{"formula": "a-InGaZnO4 obtained at a quenching rate of 270 K ps⁻¹", "case": "O atom (bonded to 2 In, 1 Ga and 1 Zn; 3.15 Å from the defect) at an O vacancy holding two H (charge +2; as one H on metal and a hydroxyl; the missing O was bonded to 2 In and 1 Ga; nearest metals Ga at 1.8 Å, In at 2.4 Å, Zn at 2.9 Å, In at 3.0 Å and In at 3.7 Å)", "xc": "HSE06 on r2SCAN geometries", "remark": "such values missed their lab check; a learned potential made the glass; the sign means little, as η is near 1", "¹⁷O quadrupolar coupling constant C_Q [MHz]": 2.07}
{"formula": "amorphous multicomponent oxide with In, Ga and Zn cations in a mole ratio of 3:1:2", "case": "O atom (bonded to 2 In and 1 Ga; 3.94 Å from the defect) at an O vacancy (charge +2; the missing O was bonded to 3 In and 1 Zn; nearest metals Zn at 1.9 Å, In at 1.9 Å, In at 2.6 Å, In at 2.9 Å and In at 3.0 Å)", "xc": "r2SCAN", "remark": "such values missed their lab check; a learned potential made the glass", "¹⁷O quadrupolar coupling constant C_Q [MHz]": 5.66, "quadrupolar asymmetry parameter ηQ": 0.11}
{"formula": "amorphous multicomponent oxide with In, Ga and Zn cations in a mole ratio of 2:1:3", "case": "O atom (bonded to 1 In and 3 Zn at 1.90 to 2.20 Å), pristine, quenched model 2", "xc": "HSE06 on r2SCAN geometries", "remark": "such values missed their lab check; a learned potential made the glass", "¹⁷O quadrupolar coupling constant C_Q [MHz]": -2.73}
{"formula": "a-In-Ga-O (cation ratio In:Ga = 1:1)", "case": "O atom (bonded to 2 In and 1 Ga at 1.83 to 2.14 Å), pristine, quenched model 1", "xc": "LAK on r2SCAN geometries", "remark": "such values missed their lab check; a learned potential made the glass", "¹⁷O quadrupolar coupling constant C_Q [MHz]": 4.61}
{"formula": "amorphous multicomponent oxide with In, Ga and Zn cations in a mole ratio of 1:3:2", "case": "O atom (bonded to 1 Ga and 2 Zn; 3.28 Å from the defect) at an O vacancy holding one H (charge +1; as H on metal; the missing O was bonded to 1 In, 1 Ga and 1 Zn; nearest metals Zn at 1.7 Å, Ga at 2.0 Å, In at 2.6 Å, Ga at 3.1 Å and Ga at 3.2 Å)", "xc": "r2SCAN", "remark": "such values missed their lab check; a learned potential made the glass", "¹⁷O quadrupolar coupling constant C_Q [MHz]": -3.49, "quadrupolar asymmetry parameter ηQ": 0.85}
{"formula": "amorphous multicomponent oxide with In, Ga and Zn cations in a mole ratio of 2:1:1", "case": "O atom (bonded to 1 In, 1 Ga and 1 Zn at 1.85 to 2.05 Å), pristine, quenched model 7", "xc": "HSE06 on r2SCAN geometries", "remark": "such values missed their lab check; a learned potential made the glass; the sign means little, as η is near 1", "¹⁷O quadrupolar coupling constant C_Q [MHz]": 3.92}
{"formula": "amorphous multicomponent oxide with In, Ga and Zn cations in a mole ratio of 10:1:1", "case": "O atom (bonded to 3 In; 4.00 Å from the defect) at an O vacancy holding one H (charge +1; as H on metal; the missing O was bonded to 2 In and 1 Ga; nearest metals Ga at 2.0 Å, In at 2.4 Å, In at 2.7 Å, In at 3.1 Å and In at 3.3 Å)", "xc": "r2SCAN", "remark": "such values missed their lab check; a learned potential made the glass", "¹⁷O quadrupolar coupling constant C_Q [MHz]": 2.88, "quadrupolar asymmetry parameter ηQ": 0.89}
{"formula": "amorphous In2O3 (a-In2O3)", "case": "O atom (bonded to 4 In at 2.08 to 2.21 Å), pristine, quenched model 2", "xc": "HSE06 on r2SCAN geometries", "remark": "such values missed their lab check; a learned potential made the glass", "¹⁷O quadrupolar coupling constant C_Q [MHz]": 3.16}
{"formula": "amorphous multicomponent oxide with In, Ga and Zn cations in a mole ratio of 1:3:6", "case": "O atom (bonded to 1 Ga and 2 Zn; 3.14 Å from the defect) at an O vacancy (charge 0; the missing O was bonded to 1 In, 2 Ga and 1 Zn; nearest metals Ga at 1.6 Å, Ga at 1.7 Å, Zn at 1.8 Å, In at 2.8 Å and Ga at 3.2 Å)", "xc": "LAK on r2SCAN geometries", "remark": "such values missed their lab check; a learned potential made the glass", "¹⁷O quadrupolar coupling constant C_Q [MHz]": 5.02}